{"formula": "GaZnON", "sg": "Pmc21", "xc": "r2SCAN", "conduction-band effective mass [m₀]": 0.18}
{"formula": "ZrRhBi", "sg": "F-43m", "xc": "r2SCAN", "conduction-band effective mass [m₀]": 1.31}
{"formula": "tetragonal InAgS2", "xc": "r2SCAN", "conduction-band effective mass [m₀]": 0.15}
{"formula": "HgBa2TeO6", "sg": "I4/m", "xc": "r2SCAN+rVV10", "conduction-band effective mass [m₀]": 0.37}
{"formula": "MoWSe2S2", "sg": "P-6m2", "xc": "r2SCAN+D4", "conduction-band effective mass [m₀]": 0.44}
{"formula": "alpha-GeSe", "xc": "r2SCAN+rVV10", "conduction-band effective mass [m₀]": 0.26}
{"formula": "Pb2IBr2Cl", "sg": "Pmc21", "xc": "r2SCAN+rVV10", "conduction-band effective mass [m₀]": 0.71}
{"formula": "NaCuZrSe3", "sg": "Cmcm", "xc": "r2SCAN", "conduction-band effective mass [m₀]": 0.65}
{"formula": "Ga4P3SCl", "sg": "Pca21", "xc": "r2SCAN+D4", "conduction-band effective mass [m₀]": 0.85}
{"formula": "CrCsI3", "sg": "C2/c", "xc": "r2SCAN+rVV10", "conduction-band effective mass [m₀]": 2.93}
{"formula": "NbNBr2", "sg": "Imm2", "xc": "r2SCAN+rVV10", "conduction-band effective mass [m₀]": 1.13}
{"formula": "CuNbO3", "sg": "R3c", "xc": "r2SCAN", "conduction-band effective mass [m₀]": 0.96}
{"formula": "Ga2CaSiO6", "sg": "P-1", "xc": "r2SCAN", "conduction-band effective mass [m₀]": 0.41}
{"formula": "CaLiSb", "sg": "Pnma", "xc": "r2SCAN", "conduction-band effective mass [m₀]": 0.50}
{"formula": "Hg2LaKSe4", "sg": "P-3m1", "xc": "r2SCAN+rVV10", "conduction-band effective mass [m₀]": 0.10}
{"formula": "alpha-MnTe", "sg": "P63/mmc", "xc": "r2SCAN", "conduction-band effective mass [m₀]": 0.76}
{"formula": "LuLiO2", "sg": "I41/amd", "xc": "PBE", "conduction-band effective mass [m₀]": 0.44}
{"formula": "InBr", "sg": "I41/amd", "xc": "r2SCAN, without spin-orbit coupling", "conduction-band effective mass [m₀]": 0.27}
{"formula": "SnSrTeO6", "sg": "P312", "xc": "r2SCAN", "conduction-band effective mass [m₀]": 0.44}
{"formula": "double perovskite AgCs2AsCl6", "xc": "r2SCAN", "conduction-band effective mass [m₀]": 0.35}
{"formula": "SnAlGaO5", "sg": "C2/m", "xc": "r2SCAN", "conduction-band effective mass [m₀]": 0.37}
{"formula": "NaNbS2", "sg": "P63/mmc", "xc": "r2SCAN+rVV10", "conduction-band effective mass [m₀]": 0.62}
{"formula": "Sr2GeO4", "sg": "Fddd", "xc": "r2SCAN", "conduction-band effective mass [m₀]": 0.42}
{"formula": "BiSI", "sg": "P3m1", "xc": "r2SCAN+rVV10", "conduction-band effective mass [m₀]": 1.40}
{"formula": "TlKSe2", "sg": "I-42d", "xc": "r2SCAN", "conduction-band effective mass [m₀]": 0.35}
{"formula": "Ca2MnZnSb2F2", "sg": "R3m", "xc": "r2SCAN", "conduction-band effective mass [m₀]": 1.18}
{"formula": "GaBeBO4", "sg": "I-4", "xc": "r2SCAN", "conduction-band effective mass [m₀]": 0.53}
{"formula": "Tl3SeCl", "sg": "Cmcm", "xc": "r2SCAN+rVV10", "conduction-band effective mass [m₀]": 0.32}
{"formula": "TaO2I", "sg": "Cmcm", "xc": "r2SCAN+D4", "conduction-band effective mass [m₀]": 0.49}
{"formula": "PbICl", "sg": "Pnma", "xc": "r2SCAN+rVV10", "conduction-band effective mass [m₀]": 0.43}
{"formula": "Mn2BaAs2", "sg": "I4/mmm", "xc": "r2SCAN+rVV10", "conduction-band effective mass [m₀]": 0.36}
{"formula": "Ga3O6B", "sg": "P63/m", "xc": "r2SCAN", "conduction-band effective mass [m₀]": 0.35}